First-principles data

formula; symmetry; theory; result; experiment
CaCO3; #150; r2SCAN meta-GGA; "density ρ 2.70 g/cm^3; formation energy with respect to competing phases 8 meV/atom; cohesive energy of the solid 6.07 eV/atom"; "CaCO3 (R-3c): cohesive energy = 2850 kJ/mol, or 5.908 eV per atom (standard enthalpy of atomisation); CaCO3 (phase not stated): density = 2700 kg/m³, or 2.7 g/cm³ (biological mineral)"
Ce3PaSc2; #141; r2SCAN meta-GGA; "density ρ 7.88 g/cm^3; formation energy with respect to competing phases 98 meV/atom; cohesive energy of the solid 4.29 eV/atom; density of states at the Fermi level 1.78 per eV per atom"; -
Rb4V2O7; #12; r2SCAN+rVV10; "density ρ 3.80 g/cm^3; formation energy with respect to competing phases -13 meV/atom; cohesive energy of the solid 5.04 eV/atom"; -
stannite CuZn2InSe4; -; r2SCAN+rVV10; "density ρ 5.57 g/cm^3; cohesive energy of the solid 3.30 eV/atom"; -